Simulation summary

formula  symmetry  theory  remark  ΔE$_{mix}$ vs. P$\bar{3}$m1 TiS$_2$ and P$\bar{3}$m1 NbS$_2$ [meV/atom]
monoclinic NbTiS$_4$  P2/m  HSE06+D3(BJ)  doubtful: it includes the strain energy of another functional's geometry  11.72